First-principles data

RPBE gives molybdenum incorporated on aluminum sites at the Σ9 symmetric tilt GB (plane (221), rotation axis [1-10]) in CsCl-type NiAl (1.35 solute atoms per nm²) (remark: not checked against measurements; a lower structure may exist) a lowest segregation energy relative to the same kind of site in bulk NiAl (negative if bound) of -0.77 eV.